r2SCAN run on TlO (No. 166) finished: volume per atom = 16.6 Å³ per atom
an optimally tuned hybrid (PBE-based) run on BaSrThO4 (No. 36) finished: tuned fraction of short-range exact exchange = 25.2 %, second central moment of the Wannier function used in the tuning procedure = 1.52 Å²
r2SCAN+rVV10 run on Cs3Bi2F9 (No. 166) finished: formation energy from the elements = -2.65 eV atom⁻¹
GW (G0W0 from r2SCAN) run on Rb2PtS2 (No. 71), start: r²SCAN finished: calculated bandgap energy = 2.77 eV
HSE06 run on LuYAg2Se4 (No. 166) finished: calculated direct band gap = 2.77 eV
r2SCAN run on BaMnBeAs2 (No. 119) finished: volume per atom = 21.7 Å³ per atom
r2SCAN run on AgSO3F (No. 4) finished: formation energy from the elements = -1.27 eV atom⁻¹
r2SCAN run on TiNbBe3Al (No. 186) finished: formation energy from the elements = -0.30 eV atom⁻¹